| Compound | Space group | Case | Method | Remark | Result |
|---|---|---|---|---|---|
| hexagonal MoW₂Se₂Te₄ | #187 | point defect Se(Mo) (q = 0), 36-atom cell, chemical potentials of the pure elements | DFT (LDA) | doubtful: it includes the strain energy of another functional's geometry | formation enthalpy 3.78 eV |
| monoclinic ordered Hf₁.₅Zr₀.₅Ni₃ | #8 | - | DFT-r2SCAN | - | density of electronic states g(E) within roughly 0.4 eV on either side of the Fermi level 0.889 states/eV per atom; E_mix (ref. Zr₂Ni₃ and Hf₂Ni₃, both Cmce) 0.306 meV/atom |
| alpha-nickel molybdate | - | point defect Ta(Mo) (site 1 of 2), site fraction 1/4 | DFT-PBEsol | - | substitutional energy -1.57 eV |
| trigonal SnLu₂Cl₂ | #164 | - | optB88-vdW | - | density of electronic states g(E) within roughly 0.2 eV on either side of the Fermi level 0.234 states/eV per atom; isotropic shear modulus μ (Hill approximation) 11.84 GPa; E_Hill 31.32 GPa; second-order elastic constant C11 52.69 GPa; second-order elastic constant C12 25.86 GPa; second-order elastic constant C13 20.82 GPa |
| tetragonal actinium oxybromide (AcOBr) | #129 | - | DFT-r2SCAN | - | relative permittivity ε_r (electronic contribution, averaged over directions) 4.063; long-wavelength index of refraction (isotropic average) 2.016; optical anisotropy Δn (n_e − n_o) -0.039 |
| Hf3Rh2In3 | P-62m | Pt substituting for Rh, 1 in 6 | SevenNet-0 (machine-learned potential) | - | substitutional energy -0.43 eV |
| rhombohedral ordered K₀.₅Li₀.₅NbO₃ | #146 | - | DFT-r2SCAN | - | average volume per atom 12.5 Å3/atom |
| PdAgTl2Cl6 | I4/m | In substituting for Tl, 1 in 6 | vdW-DF-C09 | - | density of electronic states g(E) within roughly 0.4 eV on either side of the Fermi level 0.224 states/eV per atom |